Computed values

compound & symmetry & system & theory & remark & result \\
\hline
orthorhombic NiSi & Pnma & vacancy-mediated migration of K, Si-substitutional, in a pair with V_Si, axes chosen so that c > a > b, rich limits at Δμ_i = 0 or zero vacancy formation energy, whichever is reached first, without other compounds & PBEsol on r2SCAN geometries & the same calculation in r2SCAN missed its lab check; an upper bound; diffusion in real samples may be far faster & Q with thermal equilibrium vacancies (Ni-rich limit) 1.18 eV; Q with thermal equilibrium vacancies (Si-rich limit) 2.36 eV \\
hexagonal TaN & P-6m2 & vacancy-mediated migration of Li, substitutional on the Ta site, paired with a Ta vacancy, chemical potentials limited by the elemental phases or spontaneous vacancy formation, competing compounds neglected & RPBE on r2SCAN geometries & the same calculation in r2SCAN missed its lab check; a structure wasn't relaxed in its final electronic state; diffusion in real samples may be far faster & Q with thermal equilibrium vacancies (Ta-rich limit) 4.96 eV; Q with thermal equilibrium vacancies (N-rich limit) 3.07 eV \\
cubic AuAl2 & Fm-3m & vacancy-mediated migration of Hf, substitutional on the Al site, paired with an Al vacancy, chemical potentials limited by the elemental phases or spontaneous vacancy formation, competing compounds neglected & PBEsol on r2SCAN geometries & the same calculation in r2SCAN missed its lab check; diffusion in real samples may be far faster & Q with thermal equilibrium vacancies (Au-rich limit) 2.06 eV; Q with thermal equilibrium vacancies (Al-rich limit) 2.74 eV \\
hexagonal Zr & P6_3/mmc & vacancy-mediated migration of Pt, on the Zr sublattice, in a pair with one Zr vacancy & optB86b-vdW on r2SCAN geometries & the same calculation in r2SCAN missed its lab check on differences between solutes & activation energy of diffusion with equilibrium vacancies 2.94 eV; activation energy for diffusion with a frozen-in vacancy concentration 0.77 eV \\
RhAl & Pm-3m & Ag migration by the vacancy mechanism, on Rh's site, paired with a vacancy of Rh, rich limits set by the pure elements or spontaneous vacancies, ignoring other compounds & PBEsol on r2SCAN geometries & the same calculation in r2SCAN missed its lab check; an upper bound; diffusion in real samples may be far faster & Q with thermal equilibrium vacancies (Rh-rich limit) 5.23 eV; Q with thermal equilibrium vacancies (Al-rich limit) 3.29 eV \\
cubic Ni3Si & Pm-3m & vacancy-mediated migration of Sn, Sn_Ni + V_Ni start, lowest-energy pair with Sn on the Si site, rich limits from the elemental phases or spontaneous vacancy formation, competing phases ignored & RPBE on r2SCAN geometries & the same calculation in r2SCAN missed its lab check; an upper bound; diffusion in real samples may be far faster & Q with thermal equilibrium vacancies (Ni-rich limit) 1.97 eV; Q with thermal equilibrium vacancies (Si-rich limit) 1.40 eV \\
hexagonal Hf & P6_3/mmc & vacancy-mediated migration of Ge, on the Hf sublattice, in a pair with one Hf vacancy & r²SCAN & this method missed its lab check on differences between solutes & activation energy of diffusion with equilibrium vacancies 3.19 eV; activation energy for diffusion with a frozen-in vacancy concentration 0.67 eV \\
cubic TiC & Fm-3m & vacancy-mediated migration of Os, substitutional on the C site, paired with a C vacancy, chemical potentials limited by the elemental phases or spontaneous vacancy formation, competing compounds neglected & r²SCAN & this method missed its lab check; an upper bound; diffusion in real samples may be far faster & Q with thermal equilibrium vacancies (Ti-rich limit) 1.21 eV; Q with thermal equilibrium vacancies (C-rich limit) 2.00 eV \\
cubic Au & Fm-3m & vacancy-mediated migration of Cd, on the Au sublattice, in a pair with one Au vacancy & PBEsol on r2SCAN geometries & the same calculation in r2SCAN missed its lab check on differences between solutes & activation energy of diffusion with equilibrium vacancies 1.28 eV; activation energy for diffusion with a frozen-in vacancy concentration 0.62 eV \\
Re & P63/mmc & Cr migration by the vacancy mechanism, on Re's site, paired with a vacancy of Re & PBEsol on r2SCAN geometries & the same calculation in r2SCAN missed its lab check on differences between solutes & activation energy of diffusion with equilibrium vacancies 4.92 eV; activation energy for diffusion with a frozen-in vacancy concentration 1.43 eV \\
NbSi2 & P6222 & Zn migration by the vacancy mechanism, on Si's site, paired with a vacancy of Si, rich limits set by the pure elements or spontaneous vacancies, ignoring other compounds & optB86b-vdW on r2SCAN geometries & the same calculation in r2SCAN missed its lab check; diffusion in real samples may be far faster & Q with thermal equilibrium vacancies (Nb-rich limit) 2.39 eV; Q with thermal equilibrium vacancies (Si-rich limit) 3.19 eV \\
RuAl & Pm-3m & Bi migration by the vacancy mechanism, on Al's site, paired with a vacancy of Al, rich limits set by the pure elements or spontaneous vacancies, ignoring other compounds & optB86b-vdW on r2SCAN geometries & the same calculation in r2SCAN missed its lab check; a structure wasn't relaxed in its final electronic state; an upper bound; the vacancy wasn't relaxed in its final electronic state; diffusion in real samples may be far faster & Q with thermal equilibrium vacancies (Ru-rich limit) 5.11 eV; Q with thermal equilibrium vacancies (Al-rich limit) 6.37 eV \\